crystal	space group	theory	calculated energy band gap [eV]
Cu$_4$GaAl$_3$(SO$_4$)$_8$	C2/m	r2SCANh	4.01